DFT results

PBE+U predicts that Sr3VRhO6 (space group R-3c) has a total magnetic moment per atom of 0.00 Bohr magnetons per atom.

LDA gives a freestanding sheet of YVS6 (strained +4.8% along both in-plane axes) a total magnetic moment per atom of 0.07 Bohr magnetons per atom.

LDA predicts that Co2PCl (space group R3m) (under an applied pressure of 1 GPa) (remark: doubtful: it relaxed to a cell whose proportions differ from the given one's by over 8%) has a total magnetic moment per atom of 0.30 Bohr magnetons per atom.

PBE gives Ni4ZnO5 (space group Immm) (+1% biaxial strain in the (001) plane) a total magnetic moment per atom of 0.78 Bohr magnetons per atom.

HSE06 predicts that HfMoN2F2 (space group P-4m2) has a total magnetic moment per atom of 0.33 Bohr magnetons per atom.

PBEsol gives MnFeCo3Pt3 (space group R-3m) (with the lattice vectors of MnFeCo3Ni3) (remark: doubtful) a total magnetic moment per atom of 1.19 Bohr magnetons per atom.

PBE gives MnAgGe (space group I4/mmm) a total magnetic moment per atom of 1.05 Bohr magnetons per atom.

PBE gives Hf4MnPb2 (space group I4/mcm) a total magnetic moment per atom of 0.00 Bohr magnetons per atom.